According to B3LYP-D4/C-PCM with no outer waters, [Cu(H₂P₂O₇)(H₂O)₅]⁰(aq) (octahedral, doublet, ligand bound by 1 phosphoryl O, protonated at phosphoryl O ×2; ligand, in any protonation state: pyrophosphate) has a bond length from Cu to the ligand's phosphoryl O of 1.972 Å, a shortest bond length from Cu to water of 2.035 Å and a longest bond length from Cu to water of 2.398 Å.